Compound; System; Method; Remark; O 1s binding energy shift in the initial-state approximation, relative to the O mean in the pristine film [eV]; O 1s binding energy shift in the initial-state approximation, relative to the same atom without the defect [eV]
a-InGaZnO4 (low density, 5.53 g/cc); "O atom (bonded to 1 In, 1 Ga and 1 Zn; 3.42 Å from the defect) at interstitial H (charge +1; as a hydroxyl; nearest metals Zn at 2.5 Å, In at 2.6 Å, In at 2.6 Å, In at 2.7 Å and Ga at 2.9 Å)"; DFT-r2SCAN; "not checked against measurements; a learned potential made the glass; without the cell's charged background, about 0.2 eV higher per unit of positive charge; with the core hole its sign may differ"; -0.18; 0.12